Computed values

LDA on r2SCAN+rVV10 geometries predicts that brookite TiO2(100) (Pbca, free-standing slab, 6 cation layers) (hkl for a 9.2 × 5.4 × 5.1 Å cell, ε_biax = -2%, bare) (remark: not checked against measurements; these methods wrongly put other TiO2 phases below rutile) has an energy relative to the bulk rutile (P42/mnm) phase without strain of 352.9 meV per cation and an energy of the equally strained crystal that it was cut from relative to the bulk rutile (P42/mnm) phase without strain of -29.6 meV per cation.